Computed values

Be4Zn3CdS2Te6 (space group Fmm2)
functional: hybrid DFT (HSE06)
average distance between Zn and its 4 nearest neighbours: 2.548 Å

Rb2NbO3F, (100) film, about 10 Å thick, with Cs for the outermost Rb
functional: hybrid DFT (HSE06)
VBM depth below vacuum: 4.48 eV

tetragonal FeNi5 (space group P4/mmm), (1 1 0)-oriented surface, slab thickness = 3.5 Å
functional: DFT (LDA)
E_vac − E_F: 4.91 eV

monoclinic calcium pyroselenite (CaSe2O5) (space group C2/c), (0 0 1)-oriented surface, slab thickness = 13.4 Å
functional: hybrid DFT (HSE06)
calculated min. direct gap: 4.975 eV

Pd2Cu2Sn (space group C2/m), (001) surface, 13.6 Å film
functional: hybrid DFT (HSE06)
calculated energy band gap: 0.00 eV

trigonal Cd2Zn4S3Se3 (space group P3m1), Sb_S center (site 1 of 3), substituted fraction x = 1/12
functional: AM05
remark: doubtful: the moment doesn't fit the electron count, so bands are partly filled on this k-mesh
calculated width of the largest electronic gap close to E_F: 0.585 eV
calculated energy of the lowest unoccupied state relative to the highest occupied state: 0.000 eV

hexagonal Ti3Ir2Zn3 (space group P-62m)
functional: MACE-MPA-0 (machine-learned potential)
G_VRH: 43.54 GPa
E_VRH: 115.8 GPa
elastic stiffness constant C11: 160.8 GPa
elastic stiffness constant C12: 93.08 GPa
elastic stiffness constant C13: 83.14 GPa
elastic stiffness constant C33: 182.7 GPa

rhombohedral Hf2Mn3Ga (space group R-3m), Mn_Ga (q = 0) center, supercell size: 24 atoms
functional: hybrid DFT (HSE06)
average DOS within approximately ±0.4 eV of the Fermi level: 0.534 states/eV per atom
spin polarization ratio near the Fermi energy: -23.40 %
largest on-site spin moment: 3.394 μ_B

monoclinic GeSb2Se2Te2 (space group Cm), I_Te center (next to 3 Ge and 3 Sb), substituted fraction x = 1/12
functional: r2SCAN+rVV10
energy of substitution: 0.25 eV

orthorhombic Bi2Sb2S3Se3 (space group Pmc21), sheet, 2-layer
functional: HSE06+D3(BJ)
remark: doubtful
VBM depth below vacuum: 5.82 eV

Zr2Sn3S3Se7 (space group Cm), sheet, 2 layers
functional: HSE06+D3(BJ)
calculated energy band gap: 0.59 eV

monoclinic Au4In4TeSe7 (space group Pm)
functional: DFT (r2SCAN)
orientationally averaged effective hole mass (harmonic average): 0.504 m_e
ΔE_mix vs. I-42m AuInTe2 and I-42m AuInSe2: 3.090 meV/atom

hexagonal CaZnIn (space group P-62m)
functional: DFT-PBEsol
lowest zone-center optical phonon frequency (negative if imaginary): 57.34 cm-1

tetragonal U2RhC2 (space group I4/mmm), (0 0 1)-oriented surface, slab thickness = 18.5 Å
functional: DFT-PBEsol
average DOS within approximately ±0.2 eV of the Fermi level: 1.643 states/eV per atom
spin polarization ratio near the Fermi energy: 57.07 %
largest on-site spin moment: 0.996 μ_B

hexagonal CaYPd4Al2 (space group P-6m2), La_Y center, substituted fraction x = 1/4
functional: SevenNet-0 (machine-learned potential)
energy of substitution: 0.27 eV

AgCu2O4 (space group C2/c), N substituting for O, 1 in 16
functional: DFT (r2SCAN)
average DOS within approximately ±0.4 eV of the Fermi level: 0.341 states/eV per atom

RbNpCuS3 (space group Cmcm)
functional: DFT (r2SCAN)
largest on-site spin moment: 3.168 μ_B

hexagonal trilithium arsenide (Li3As) (space group P63/mmc), (0001)-oriented surface, slab thickness = 15.6 Å
functional: DFT (r2SCAN)
surface formation energy: 0.48 J/m2

hexagonal Hf5Ge3 (space group P63/mcm), Au_Hf center (15-fold site), substituted fraction x = 1/20
functional: OFR2
average DOS within approximately ±0.4 eV of the Fermi level: 0.494 states/eV per atom

orthorhombic Ta2NbVN4 (space group Pmm2), O_N center (next to 1 Nb, 3 Ta and 2 V), substituted fraction x = 1/16
functional: DFT-PBEsol
average DOS within approximately ±0.4 eV of the Fermi level: 0.134 states/eV per atom

rhombohedral AlSnS2 (space group R-3m), (11-20)-oriented surface, slab thickness = 8.6 Å
functional: MACE-MPA-0 (machine-learned potential)
surface formation energy: 0.43 J/m2

monoclinic IrPTe (space group P21/c), (0 0 1)-oriented surface, slab thickness = 12.1 Å
functional: vdW-DF-C09
electron affinity χ: 4.56 eV

trigonal Zr6PdSn2 (space group P31m), Sb_Sn center, substituted fraction x = 1/6
functional: DFT-PBEsol
energy of substitution: -0.61 eV

NiCu, (001) film, t_film ≈ 8 Å, surface ∥ parent {10-11}_hex, Ag replacing the outermost Cu
functional: DFT-PBEsol
average DOS within approximately ±0.2 eV of the Fermi level: 1.235 states/eV per atom
spin polarization ratio near the Fermi energy: -44.41 %
largest on-site spin moment: 0.332 μ_B

La4GeP2 (space group Cmcm), (010) surface, 13.7 Å film
functional: DFT (LDA)
E_vac − E_F: 2.90 eV

monoclinic Al3N2P (space group Cm), V_P (q = 0) center (site 2 of 2), supercell size: 36 atoms
functional: DFT (LDA)
net spin magnetic moment per cell: 1 μ_B
largest on-site spin moment: 0.098 μ_B

cubic MgCo6GaC2 (space group Fm-3m), V_C (q = 0) center, supercell size: 40 atoms
functional: DFT (r2SCAN)
average DOS within approximately ±0.4 eV of the Fermi level: 0.609 states/eV per atom
spin polarization ratio near the Fermi energy: -21.79 %
net spin magnetic moment per cell: 25.09 μ_B
largest on-site spin moment: 1.607 μ_B

monoclinic ZrTi2SnS8 (space group P2/m)
functional: r2SCAN+D3(BJ)
a-axis length: 6.146 Å
cell length b: 3.545 Å
c lattice constant: 11.63 Å

cubic Y2PdGa (space group Fm-3m)
functional: DFT (LDA)
remark: without LO-TO splitting
maximum zone-center phonon frequency (no LO-TO splitting): 162 cm-1

tetragonal La8PtGe5 (space group I-4), Al_Ge center (site 2 of 2), substituted fraction x = 1/10
functional: DFT-PBEsol
calculated energy of the lowest unoccupied state relative to the highest occupied state: 0.000 eV

YAl (space group Cmcm), (001) surface, 8.8 Å film
functional: hybrid DFT (HSE06)
average DOS within approximately ±0.2 eV of the Fermi level: 0.533 states/eV per atom

Ca3Sn (space group P63/m), (10-11) surface, 12.4 Å film
functional: DFT (r2SCAN)
surface formation energy: 0.82 J/m2